α-quartz SiO2 (space group P3221), C on O's site next to Mg on Si's site, charge -1, spin 1/2, about C1 symmetry, nucleus: O with 1 C at 1.40 Å and 1 Si at 1.60 Å, 1.4 Å from the atom with the most spin by DFT-HSE06 => ¹⁷O A_iso -11.6 MHz, b(¹⁷O) in A∥ = a + 2b -16.5 MHz, ¹⁷O quadrupolar coupling constant CQ -9.60 MHz, EFG asymmetry (Vxx − Vyy)/Vzz 0.31, site spin magnetisation (Voronoi-cell integration) 0.094 electrons, local s-channel spin population (PAW-sphere projection) 0.002 electrons